DFT results

Calculations on MgCuAu3 (space group C2/c) with r2SCAN yield a CIE L* of 87, an a* of 6, a color parameter b* of 11 and a C* of 13.